crystal	system	functional	remark	Cl-Hf distance in the product between the atoms that were meant to bond [Å]
surface-fluorinated monoclinic HfO$_{2}$($\bar{1}$11) (F coverage: 18.3 atoms/nm²)	ligand transfer F* + AlCl(CH3)2 → Cl* + AlF(CH3)2, which hands Cl to a top Hf atom (originally bonded to 5 F and 3 O), 1.31 nm² cell	r2SCAN+rVV10	the ligand ends on another atom; the starting site has a lower form; the surface is metastable, as it has a lower form	4.23